Calculated properties

Sr2ZnPBi (P21/m) | MACE-MPA-0 (machine-learned potential) (remark: without LO-TO splitting) | ω_max(Γ): 332 1/cm
TiMnIrCu (P42/mmc) | PBEsol (remark: without LO-TO splitting) | ω_max(Γ): 287 1/cm